Simulation summary

Mo(110) with one threefold-site O atom per two top-layer Mo atoms (2×1 periodicity), Mo atom (in C5MoO5; bonded to 5 C, and to O of the surface) of reacted Mo(CO)6 (split into C5MoO5 (on Mo and O) and CO (on Mo)), adsorbate coverage of 0.89 per nm² by r2SCAN+rVV10 (remark: other products may be lower) => distance from Mo to its nearest bonded C neighbour 2.00 Å, longest Mo-C bond distance 2.21 Å, Mo–O(surf) bond length 2.14 Å, vertical position with respect to the top non-H surface atom prior to adsorption 1.5 Å
distorted, bare (100) slab of cubic TaN, Mo atom (bonded to 6 C) of intact adsorbed Mo(CO)6, adsorbate coverage of 0.65 per nm² by r2SCAN+rVV10 (remark: the thin slab distorts; the surface is metastable, as it has a lower form) => distance from Mo to its nearest bonded C neighbour 2.00 Å, longest Mo-C bond distance 2.30 Å, vertical position with respect to the top non-H surface atom prior to adsorption 2.3 Å
clean Rh(111) surface, Mo atom (in C4MoO4; bonded to 4 C and O, and to 4 Rh of the surface) of reacted Mo(CO)6 (split into C4MoO4 (on Rh) and 2 × CO (on Rh)), adsorbate coverage of 1.01 per nm² by r2SCAN+rVV10 (remark: other products may be lower) => distance from Mo to its nearest bonded C neighbour 1.99 Å, longest Mo-C bond distance 2.67 Å, molybdenum–oxygen bond length 2.30 Å, closest Mo–Rh contact distance to the surface 2.52 Å, Mo-Rh bond length to surface (max) 3.13 Å, vertical position with respect to the top non-H surface atom prior to adsorption 2.2 Å
hydroxylated monoclinic HfO2(-111), with 2.3 terminal OH and 2.3 bridging OH per nm², Mo atom (in C5MoO5; bonded to 5 C, and to O of the surface) of the adsorbed product of the step Mo(CO)6 → Mo(CO)5* + CO, coverage 0.76 per nm² by r2SCAN+rVV10 (remark: the product may have lower forms) => distance from Mo to its nearest bonded C neighbour 1.97 Å, longest Mo-C bond distance 2.08 Å, Mo–O(surf) bond length 2.35 Å, vertical position with respect to the top non-H surface atom prior to adsorption 1.5 Å